Simulation summary

Q: What does DFT (r2SCAN) give for a (10-10)-oriented B35 iron monogermanide surface?
A: The E_vac − EF is 4.55 eV.

Q: What does DFT (r2SCAN) give for a (103)-oriented intermetallic TaPt2Be surface (space group #123)?
A: The E_vac − EF is 4.82 eV.

Q: What does DFT (r2SCAN) give for a (110)-oriented surface of Dy2Ta3Ge4 (dysprosium tantalum germanide) (space group #14)?
A: The E_vac − EF is 2.99 eV.

Task: estimate the DFT-PBEsol result for the (11-22) surface of LuSiB (space group P-6m2).
Answer: E_vac − EF 3.97 eV

Task: estimate the r2SCAN+rVV10 result for the (110) surface of ScNi2Ga (space group Fm-3m) (no spin).
Answer: E_vac − EF 3.99 eV

Task: estimate the DFT (r2SCAN) result for the (0001) surface of Hf5Ir3 (space group P6122).
Answer: E_vac − EF 3.54 eV

Q: What does DFT (r2SCAN) give for a (041)-oriented intermetallic Dy3Cu2Ga3 surface (space group #63)?
A: The E_vac − EF is 2.97 eV.

Task: estimate the DFT (r2SCAN) result for a (201)-oriented intermetallic FeAl6 surface (space group #63) (no spin).
Answer: E_vac − EF 4.17 eV

Task: estimate the DFT (r2SCAN) result for a (221)-oriented A15 Mo3Pt surface.
Answer: E_vac − EF 4.35 eV

Q: What does DFT (r2SCAN) give for a (021)-oriented intermetallic BaPd5Sn3 surface (space group #63)?
A: The E_vac − EF is 3.58 eV.

Task: estimate the DFT (r2SCAN) result for a (210)-oriented intermetallic ScCu surface (space group #62).
Answer: E_vac − EF 3.74 eV

Q: What does DFT-PBEsol give for the (2-1-12) surface of Ti6CO2 (space group P-31m)?
A: The E_vac − EF is 3.47 eV.

Task: estimate the r2SCAN+rVV10 result for the (111) surface of B2 ScIr (space group Pm-3m).
Answer: E_vac − EF 3.86 eV

Q: What does r2SCAN+rVV10 give for a (105)-oriented Y3SiS2 surface (space group #71)?
A: The E_vac − EF is 2.90 eV.

Q: What does r2SCAN+rVV10 give for a (0001)-oriented Ge3Te4 surface (space group #166)?
A: The E_vac − EF is 4.92 eV.

Task: estimate the DFT (r2SCAN) result for a (001)-oriented surface of Fe13Ge2 (iron germanide) (space group #12).
Answer: E_vac − EF 4.22 eV

Q: What does DFT (r2SCAN) give for a (211)-oriented intermetallic Ta3Ga2 surface (space group #127)?
A: The E_vac − EF is 4.48 eV.

Q: What does DFT (r2SCAN) give for a (0001)-oriented intermetallic Cu4Zn3Ga2 surface (space group #166)?
A: The E_vac − EF is 4.76 eV.

Q: What does r2SCAN+rVV10 give for a (011)-oriented surface of AgTe5 (silver telluride) (space group #63)?
A: The E_vac − EF is 4.93 eV.

Q: What does DFT (r2SCAN) give for the (321) surface of Nb5GaSb2 (space group I4/mcm)?
A: The E_vac − EF is 4.06 eV.

Q: What does DFT (r2SCAN) give for a (0001)-oriented surface of Sr2Ir3O8 (strontium iridium oxide) (space group #166)?
A: The E_vac − EF is 1.85 eV.

Q: What does DFT (r2SCAN) give for a (100)-oriented surface of CaPtGe2 (calcium platinum germanide) (space group #71)?
A: The E_vac − EF is 4.04 eV.

Task: estimate the r2SCAN+rVV10 result for the (11-22) surface of La5Pb3 (space group P63/mcm).
Answer: E_vac − EF 3.14 eV

Q: What does DFT (r2SCAN) give for a (11-23)-oriented intermetallic Cu2HfGa surface (space group #194)?
A: The E_vac − EF is 4.15 eV.

Q: What does DFT (r2SCAN) give for a (211)-oriented Heusler ScPd2In surface?
A: The E_vac − EF is 3.84 eV.

Q: What does DFT (r2SCAN) give for a (211)-oriented intermetallic La3Ga surface (space group #221)?
A: The E_vac − EF is 2.85 eV.

Task: estimate the r2SCAN+rVV10 result for the (121) surface of BaAu3In3 (space group Pmmn).
Answer: E_vac − EF 3.72 eV

Q: What does DFT (r2SCAN) give for a (100)-oriented intermetallic HfWTc2 surface (space group #225)?
A: The E_vac − EF is 3.51 eV.

Task: estimate the DFT (r2SCAN) result for a (12-2)-oriented beta-NbPt3 surface.
Answer: E_vac − EF 5.03 eV

Task: estimate the r2SCAN+rVV10 result for a (110)-oriented surface of LiMgPtSb (lithium magnesium platinum antimonide) (space group #216).
Answer: E_vac − EF 2.61 eV

Q: What does r2SCAN+rVV10 give for a (20-21)-oriented intermetallic Li2BaAu3 surface (space group #191)?
A: The E_vac − EF is 2.67 eV.

Q: What does DFT (r2SCAN) give for a (112)-oriented intermetallic Ta2ZnGa2Al3 surface (space group #115)?
A: The E_vac − EF is 4.27 eV.